At the PW91 level, AgLi2F3 (Immm) (at 4.5 GPa) shows a volume of 10.7 Å³/atom.
At the PBEsol level, La2FeAlO6 (R-3) (-1.6% biaxial strain in the (0001) plane) shows a volume of 10.6 Å³/atom.
According to SevenNet-l3i5 (machine-learned potential), tetragonal As2EuNi2 (I4/mmm) (ε_biax = -0.8% in the (001) plane) has a volume of 17.0 Å³/atom.
According to EAM (force field), tetragonal Co2Fe2NiPt (P4mm) (ε_biax = +1.2% in the (001) plane) has a volume of 11.6 Å³/atom.